Computed values

When C$_{2}$Cl$_{3}$N (P2$_{1}$/c, monoclinic) (external pressure of 1.5 GPa) is calculated with HSE06+D3(BJ), the calculated E$_{gap}$ is 5.77 eV.